LDA run on AlN(110) surface in P4_2/mnm, t_film = 13.1 Å finished: conduction band minimum below the vacuum level = 3.55 eV [experiment: AlN (phase not stated): electron affinity 1.9 eV (clean surface, approximate)]
r²SCAN run on Fe3Ni4(001) surface in Immm, t_film = 8.7 Å finished: calculated bandgap energy = 0.00 eV
rev-vdW-DF2 run on SnGe5S3Te3 in P1, lithium substituting for germanium (site 3 of 5), 1/10 substitution (remark: doubtful: it includes the strain energy of another functional's geometry) finished: ΔE_sub = -1.38 eV
HSE06 run on BaRuCoO5 in C2/c, neutral vacant barium site, 32-atom simulation cell (remark: doubtful) finished: calculated maximum bandgap in the neighbourhood of the Fermi energy = 1.181 eV, calculated gap between the highest occupied and lowest unoccupied levels = 1.181 eV, M_tot per cell = 6 μ_B, maximum local spin moment = 3.059 μ_B
r²SCAN+D3(BJ) run on HfZrS4 in C2/m, sheet, 1 layer finished: mean nearest-neighbour distance = 2.549 Å, thickness excluding van der Waals radii = 2.893 Å, unit-cell edge length a = 3.660 Å, b-axis lattice constant = 12.67 Å
r²SCAN+D3(BJ) run on Ga7AlTe3Se5 in P3m1, Cl substituting for Se (site 4 of 5), 6.67% Cl finished: calculated maximum bandgap in the neighbourhood of the Fermi energy = 0.849 eV, calculated gap between the highest occupied and lowest unoccupied levels = 0.000 eV
TPSS run on anti-CdCl2-type Cs2O(11-20) surface, t_film = 12.4 Å finished: conduction band minimum below the vacuum level = 1.05 eV [experiment: Cs2O (R-3m): electron affinity 0.6 eV]
PBEsol run on Ba2GeO2S2(010) surface in P2_1/m, t_film = 6.1 Å finished: specific surface energy = 0.34 J m⁻²
SG4 run on Nb3B4 in C2/m finished: average DOS within approximately ±0.4 eV of the Fermi level = 0.302 states/eV per atom
PBEsol run on NbW2Mo in F-43m finished: elastic stiffness constant C44 = 108.1 GPa, polycrystalline Poisson's ratio ν (Hill average) = 0.304, v_L (polycrystal) = 5.546 km/s, v_t (polycrystal) = 2.944 km/s, Debye temperature from elastic wave velocities = 389.1 K
PBEsol run on BaAuSn(11-20) surface in P-6m2, t_film = 9.8 Å finished: average DOS within approximately ±0.2 eV of the Fermi level = 0.590 states/eV per atom
MVS run on rock-salt ZrN(110) surface in Fm-3m, t_film = 9.7 Å finished: average DOS within approximately ±0.2 eV of the Fermi level = 0.361 states/eV per atom